Task: estimate the HSE06 + spin-orbit coupling result for holes in Sn$_3$Ba$_2$O$_8$ [C2/m, no. 12].
Answer: maximum power factor divided by relaxation time at 300 K 9.3 ×10¹⁰ W/(m K² s), maximum power factor divided by relaxation time at 600 K 15 ×10¹⁰ W/(m K² s) and maximum power factor divided by relaxation time at 900 K 20 ×10¹⁰ W/(m K² s)

Task: estimate the r2SCAN result for ZnRbPO$_4$ [P2$_1$, no. 4].
Answer: electron Fröhlich coupling constant 3.68, electron polaron binding energy 149 meV, polaronic electron mass 1.1 m_0, α$_h$ 14.2 and effective LO phonon energy ħω_LO 38 meV